Simulation summary

We ran r²SCAN on orthorhombic CaY₅Rh₆ (space group Immm, No. 71) and found that its states at the Fermi level is 0.36 per eV per atom.
When monoclinic AuH₃SBr₃ (space group Pc, No. 7) is calculated with r2SCAN+rVV10, the states at the Fermi level is 0.064 per eV per atom.
When tetragonal LaPt₂As₂ (space group P4/nmm, No. 129) is calculated with r²SCAN, the states at the Fermi level is 0.26 per eV per atom.
When CrMn2Fe5 (space group I4/mmm) is calculated with r²SCAN, the states at the Fermi level is 0.78 per eV per atom.
When hexagonal LuAgPb (space group P6̄2m, No. 189) is calculated with r²SCAN, the states at the Fermi level is 0.12 per eV per atom.
When CaRhIn6 (space group P4/mmm) is calculated with r²SCAN, the states at the Fermi level is 0.31 per eV per atom.
We ran r²SCAN on monoclinic Mg₃InSn₂ (space group C2/c, No. 15) and found that its states at the Fermi level is 0.32 per eV per atom.
When tetragonal Ba₂FeO₄ (space group I4/mmm, No. 139) is calculated with r2SCAN+U, the states at the Fermi level is 0.085 per eV per atom.
When Ti2Ni2Sb (space group P4/mbm) is calculated with r²SCAN, the states at the Fermi level is 0.46 per eV per atom.
We ran r²SCAN on monoclinic Hf₄Ni₂SbAs (space group Pm, No. 6) and found that its states at the Fermi level is 0.65 per eV per atom.
When monoclinic Ag₄Zn (space group C2/m, No. 12) is calculated with r²SCAN, the states at the Fermi level is 0.26 per eV per atom.
When tetragonal Mn₂Fe₅SiB₂ (space group P4/mbm, No. 127) is calculated with r²SCAN, the states at the Fermi level is 0.33 per eV per atom.
When trigonal LiAc₆Si₂S₁₄ (space group P3, No. 143) is calculated with r2SCAN+rVV10, the states at the Fermi level is 0.47 per eV per atom.
We ran r²SCAN on monoclinic Cu₂Au₂Zn₇ (space group C2/m, No. 12) and found that its states at the Fermi level is 0.20 per eV per atom.
We ran r²SCAN on rhombohedral BaNiSn₂ (space group R3̄m, No. 166) and found that its states at the Fermi level is 0.41 per eV per atom.
We ran r²SCAN on HfZr2InN (space group P4/mmm) and found that its states at the Fermi level is 0.69 per eV per atom.